Computed values

Crystal & System & Method & Remark & Zero-point correction to the activation barrier [eV] & Zero-point correction to the reaction energy [eV] \\
\hline
otherwise adsorbate-free Si(001)-(2×1) & reaction PCl2* → PCl* + Cl* (decomposition of an adsorbed fragment; the group's Cl moves to a surface Si atom that is two bonds from its site, and its P atom bonds to a surface Si atom that is two bonds from its site) at the two atoms of one dimer (Si-PCl2 and Si-Cl), surface supercell of 2.36 nm² & r2SCAN+rVV10 & a bare dimer is flat rather than buckled in some state & -0.02 & 0.02 \\